Calculated properties

compound, space group, system, functional, remark, result
amorphous In-Ga-Zn oxide (In:Ga:Zn = 3:1:1), -, "O atom (of a hydroxyl; neighbours In at 2.25 Å (which has 6 O), In at 2.37 Å (6 O); H at 0.968 Å; 0.97 Å from the defect) at interstitial H (charge -1; as a hydroxyl; nearest metals In at 2.7 Å, In at 2.7 Å, In at 3.0 Å, In at 3.3 Å and In at 3.5 Å)", r²SCAN ΔSCF, "a learned potential made the glass; it may ionize in a larger cell; metals trap two of the electrons, and in HSE06 such forms are almost never as stable as charge +1; without the cell's charged background, about 0.2 eV higher per unit of positive charge", core-electron binding energy shift ΔCEBE of O 1s from the O mean in the defect-free film 0.88 eV
bare Co(0001), -, "reaction Ru(tmm)(CO)3 → C7H5O3Ru* + H* (by C-H scission; Ru(tmm)(CO)3 = tricarbonyl(trimethylenemethane)ruthenium) at a full inhibitor layer of (dimethylamino)trimethylsilane (bound by SiMe3(NMe2) → SiC5H14N* + ½ H2; 2.0 per nm²), 1.47 nm² cell", optB88-vdW//r²SCAN+rVV10, "not checked against measurements; the inhibitors move aside, over an unknown barrier; the top may be a constrained point on the way into the layer", "saddle-point energy relative to the isolated reactants -0.18 eV; ΔE_TS, inhibited minus uninhibited surface, each at its best site 1.79 eV"
L12 Al3Sc, Pm-3m, "averaged over orientations, single crystal with fully diffuse surfaces", r²SCAN + a Boltzmann size-effect model, not checked against measurements; its bulk resistivity comes from a calculation that missed its lab check, square-wire resistivity at 295 K and 5 nm linewidth 31.5 micro-ohm cm; square-wire resistivity at 295 K and 10 nm linewidth 18.9 micro-ohm cm; square-wire resistivity at 295 K and 20 nm linewidth 12.4 micro-ohm cm; square-wire resistivity at 295 K and 50 nm linewidth 8.51 micro-ohm cm
amorphous In-Ga-Zn oxide (In:Ga:Zn = 2:1:1), -, "In atom (bonded to 6 O; 3.58 Å from the defect) at an O vacancy (charge +2; the missing O was bonded to 1 In and 2 Ga; nearest metals In at 2.1 Å, Ga at 2.6 Å, Ga at 2.7 Å, Zn at 3.2 Å and In at 3.3 Å)", r²SCAN, "not checked against measurements; a learned potential made the glass; without the cell's charged background, about 0.2 eV higher per unit of positive charge; with the core hole its sign may differ", "initial-state In 1s core-level shift (CLS) from the mean In binding energy in the defect-free film -0.47 eV; In 1s binding energy shift in the initial-state approximation, relative to the same atom without the defect -0.36 eV"
gas-phase dissociation Hf(NMe2)3(NEtMe)⁻ → Hf(NMe2)2(NEtMe) + NMe2⁻, -, -, ωB97M-V//ωB97X-D3(BJ), not checked against measurements; the ion is at best metastable, dissociation energy (T = 0 K) 3.00 eV
non-crystalline Al₂O₃ on (11-20)-oriented ZnO, -, Al atom (bonded to 5 O at 1.80 to 1.86 Å; 4.7 Å into the amorphous Al2O3 from the interface) in a stack, HSE06 ΔSCF, atoms' shifts narrowly missed their lab check; one small model of the interface; the frozen core made Al's shifts 12% off in test molecules, Al 2p BE shift (reference: mean peak position inside the amorphous Al₂O₃ film) -0.38 eV
polar orthorhombic (Pca21) ZrO₂ with Ti on 6.25% of the cation sites, -, "polar-phase (001) in-plane lattice, ε_∥ = +2%, this phase in its lowest-energy epitaxial orientation, single quasirandom Zr₃₀Ti₂O₆₄ supercell", r²SCAN+rVV10, not checked against measurements, minimum pseudocubic lattice parameter 4.992 Å; intermediate axis length of the pseudocubic unit cell 5.141 Å; longest pseudocubic lattice parameter 5.370 Å
polar orthorhombic (Pca21) HfO₂ with Ti on 3.12% of the cation sites, -, "fully relaxed, one Hf₃₁TiO₆₄ SQS, lowest unconstrained polarization switching pathway found for 32 f.u.", r²SCAN+rVV10, -, volume per cation at the transition state 32.68 Å3; computed bandgap energy (at the transition state) 3.40 eV
cyclo[CH₂CH₂CH₂CH₂CH₂CH₂]* → cyclo[CH₂CH₂CH₂CH₂CH₂CH]* + H* on Ru(10-15), -, -, harmonic transition-state theory on RPBE//rev-vdW-DF2, "the reactant is unbound in this method, so this means little", log10 k_f(200 °C) in s⁻¹ 6.5; log10 k_f(300 °C) in s⁻¹ 7.5; log10 k_f(400 °C) in s⁻¹ 8.3
paratellurite (tellurium dioxide), -, "Nb_Te, chemical potentials referenced to the elemental phases", rev-vdW-DF2 with HSE06 band edges, not checked against measurements, defect formation energy E^f for a mid-gap Fermi level -4.71 eV; equilibrium charge state for a mid-gap Fermi level 1 e
"RuCp2 adsorbed on hydroxylated monoclinic ZrO2(-111), with 4.5 bridging OH per nm²", -, "molecular adsorption, coverage 0.75 nm⁻²", r²SCAN+rVV10, -, shortest H-Zr bond length between adsorbate and surface 2.58 Å; maximum adsorption-induced Ru–C bond length change 0.019 Å
polar orthorhombic (Pca21) HfO₂ with Ce on 6.25% of the cation sites, -, "coherently strained (111) film, +3% biaxial, disorder represented by one Hf₃₀Ce₂O₆₄ quasirandom cell, single ferroelectric domain, 1-axis long, 3-axis parallel to the fluorite-referenced polarization", r²SCAN+rVV10, not checked against measurements; functionals disagree widely, piezoelectric modulus e33 -1.89 C/m²
Si₂H₆(ads) on PtSi(011) (b < a < c setting) with outermost Si layer, -, -, r²SCAN+rVV10//rev-vdW-DF2, the same calculation in rev-vdW-DF2 missed its lab check, binding energy to the surface (negative if bound) -0.37 eV; formation energy relative to SiH₄(g) and H₂(g) -0.25 eV
amorphous Al₂O₃ with 7.2 OH/nm², -, "reaction [C4H10O3P]* + Mo(cht)(CO)3 → [C4H10O3P]Mo(cht)(CO)2* + CO (Mo(cht)(CO)3 = tricarbonyl(cycloheptatriene)molybdenum) at a full inhibitor layer of butylphosphonic acid (bound by BuPO3H2 + OH* → PC4H10O3* + H2O; 5.4 per nm²), less one molecule per cell,, 1.11 nm² periodic slab model", rev-vdW-DF2//r²SCAN+rVV10, not checked against measurements; an unconfirmed saddle; one patch of a glass that a learned potential made; the reference layer relaxed to a lower form; the slab has a lower form, "saddle-point energy relative to the isolated reactants 1.66 eV; E_TS − E_IS, with the adsorbed state as initial state (IS) 2.34 eV"
coincidence interface of Mo(110) with Ru(0001), -, "15:16 coincidence cell, rotation angle 24.7°, Ru strained by 3% and 0.9%", GGA-PBEsol, the same calculation in r2SCAN missed its lab check; an idealized interface, "work of adhesion, W_ad 5.21 J m⁻²"
fourth transition state in the aqueous cleavage of the Si-O bond of SiF3-OSi(NH2)3 (a cluster model of silicon oxynitride) by acid hydrolysis with H3O⁺, -, "3 further explicit waters, etchant at 1 mol/L, associative path; at this point: Si-O breaks", B3LYP-D4/C-PCM, -, r(Si–O_leaving) 2.185 Å; magnitude of the unstable-mode frequency 122 cm^-1
CaF₂ (111), -, "reaction Ca(hfac)2* → Ca vacancy + Ca(hfac)2(g) at a top Ca atom (originally bonded to 7 F), in-plane supercell area: 1.52 nm2", HSE06-D3(BJ)//r²SCAN+rVV10, not checked against measurements, etch product desorption energy 4.66 eV
"aqueous conversion of [Mg(C2H4O7P2)(H2O)4]²⁻ (octahedral, singlet, ligand bound by 2 phosphoryl O, protonated at alcohol O) to [Mg(C2H4O7P2)(H2O)3]²⁻ (square pyramidal, singlet, ligand bound by 2 phosphoryl O, protonated at alcohol O)", -, "balanced by liquid water; ligand, in any protonation state: 1-hydroxyethane-1,1-diphosphonate", PBE0-D3(BJ)/SMD//B3LYP-D4 with no outer waters, not checked against measurements, "standard Gibbs energy change (ΔG°, 25 °C) 6.6 kJ/mol"
gas-phase electron-impact dissociative ionization e + SbCl₂(NCO) → SbCl₂⁺ + NCO + 2e, -, -, ωB97M-V//ωB97X-D3(BJ), not checked against measurements, 0 K thermochemical threshold energy 11.64 eV
InNZr₂ MAX phase, -, structure optimized with r2SCAN, GGA-PBEsol, -, Fermi velocity averaged over the Fermi surface 4.81 ×10⁵ m/s
In₂O₃ with an amorphous structure, -, "In atom (bonded to 4 O and 2 H; to 6 O without the defect; 1.84 Å from the defect) at an O vacancy holding two H (charge 0; as two H on metals; the missing O was bonded to 4 In; nearest metals In at 1.8 Å, In at 2.4 Å, In at 2.5 Å, In at 3.1 Å and In at 3.7 Å)", LAK on r²SCAN geometries, "such values missed their lab check, which had only other elements; a learned potential made the glass", C_Q(¹¹⁵In) -237 MHz
amorphous 10:1:1 indium-gallium-zinc oxide, -, "Zn atom (bonded to 4 O at 1.89 to 2.06 Å), pristine, quenched model 3", r²SCAN with semicore states, such values missed their lab check; a learned potential made the glass, C_Q(⁶⁷Zn) 21.9 MHz
transfer of one chlorine atom from adsorbed Al(acac)Cl₂ to the Al/Co-terminated CoAl(110) surface to form adsorbed Al(acac)Cl, -, acac: acetylacetonate, RPBE//rev-vdW-DF2, the saddle has no imaginary mode on a rigid slab, energy of the activated complex relative to the reactant in the gas phase 0.63 eV
the aqueous cleavage of the Ge-Ge bond of Ge(GeH3)(SiH3)(OH)-GeH3 (a cluster model of SiGe) by HF2⁻, -, "3 further explicit waters, etchant at 1 mol/L, an alternative to the lowest path found, direct path with no adduct", ωB97M-V/SMD//B3LYP-D4, "this method missed its lab check; rough, as a constrained structure stands in for a saddle; ωB97M-V's barriers for Ge and SiGe are far above those from measured etch rates", activation free energy at 25 °C (largest rise from the reactants or any earlier minimum) 143.8 kJ/mol
amorphous HfO₂ with 6.7 OH/nm², -, "reaction [C5H7O2]* + Hf(NEtMe)4 → NEtMe* + [C5H7O2]Hf(NEtMe)3* (Hf(NEtMe)4 = tetrakis(ethylmethylamido)hafnium) at a full inhibitor layer of acetylacetone (enol) (bound by Hacac + OH* → C5H7O2* + H2O; 3.3 per nm²), at a gas pressure of 10 Pa, in a 1.19 nm² simulation cell", transition-state theory on ωB97M-V//r²SCAN+rVV10, "not checked against measurements; a higher saddle may lie on the way; a product has no bond to the surface, and might desorb; an unconfirmed saddle; crowded by its periodic images; one patch of a glass that a learned potential made; with estimated vibrations", "lg(r_net / s⁻¹) per site, competing pathways excluded, T = 150 °C -24.9; lg(r_net / s⁻¹) per site, competing pathways excluded, T = 250 °C -21.5; lg(r_net / s⁻¹) per site, competing pathways excluded, T = 350 °C -19.2"
CH2C adsorbed on Si-terminated ZrSi2(021) (axes c < a < b), -, -, optB88-vdW//rev-vdW-DF2, the same calculation in rev-vdW-DF2 missed its lab check, formation energy relative to CH₄(g) and H₂(g) 2.16 eV
molybdenum disilicide (MoSi₂), I4/mmm, "C11b structure, [100] tension at a constant hydrostatic pressure of 8 GPa, other stress components relaxed, stress and strain relative to the hydrostatic state", r²SCAN, past the first instability in r2SCAN, H(ε = 15%) − H(ε = 0) in tension 290.0 meV/atom; H(ε = 16%) − H(ε = 0) in tension 321.6 meV/atom; H(ε = 17.5%) − H(ε = 0) in tension 372.8 meV/atom; H(ε = 20%) − H(ε = 0) in tension 444.5 meV/atom
amorphous 1:2:1 indium-gallium-zinc oxide, -, "Ga atom (bonded to 5 O; 3.10 Å from the defect) at interstitial H (charge -1; as H on metal; nearest metals Ga at 1.5 Å, Ga at 2.7 Å, In at 2.8 Å, Ga at 3.0 Å and Ga at 3.0 Å)", r²SCAN, such values missed their lab check; a learned potential made the glass; usually not the lowest form at this charge; includes a lasting rearrangement of the glass, gallium-71 quadrupolar coupling C_Q -8.7 MHz; η_Q 0.74
fcc Ir(111) slab with one Al adsorbate atom per surface supercell, -, slab cell with in-plane area A = 102 Å^2, r²SCAN + Boltzmann transport, this method missed its lab check, "diffusivity of surface scattering, 1 - p (0 if perfectly specular) 0.676; (ρ_film − ρ_0)·t/2 for a thick film with two identical surfaces 3.96 μΩ cm nm; σ_diff per defect 17.4 Å²; Δ(ρd) at 1 defect/nm², relative to the clean surface 1.02 μΩ cm nm"
3C-silicon carbide, F-43m, "I_C, q = +3, n_def = 1 × 10²⁰ cm⁻³, no scattering by free carriers", HSE06 (partly with r²SCAN force constants) + T-matrix and Boltzmann transport, "the same calculation in r2SCAN missed its lab check on dopants that give free carriers; the defect's scattering is probably a little low; may not be converged in the phonon mesh; from a small supercell, whose images affect the defect strongly", κ_lat(200 K) 217 W m-1 K-1; κ_lat(400 K) 145 W m-1 K-1; κ_lat(600 K) 110 W m-1 K-1
gaseous WCp(CO)2⁻, -, "triplet, anion of: dicarbonyl(cyclopentadienyl)tungsten", r²SCAN-D4//ωB97X-D3(BJ), a ground state's spin is unsure, electronic energy of the singlet state with respect to the triplet state 0.07 eV
amorphous 3:1:2 indium-gallium-zinc oxide, -, "O atom (bonded to 3 In and 1 Zn at 2.09 to 2.18 Å), pristine, quenched model 7", r²SCAN with semicore states, "such values missed their lab check; a learned potential made the glass; the sign means little, as η is near 1", oxygen-17 quadrupolar coupling C_Q -1.62 MHz